Computed values

Compound, Symmetry, Case, Theory, Remark, Harmonic wavenumber [cm-1]
quartz (SiO2), P3221, "zirconium–sulfur defect pair (Zr_Si–S_O), charge +3, C1 symmetry, local vibrational mode: the only one, mainly a stretch of O-S, in a phonon gap", PBEsol at r2SCAN's lattice, "its lab check passed, but had no case like this; may lie within the host's longitudinal optical band", 867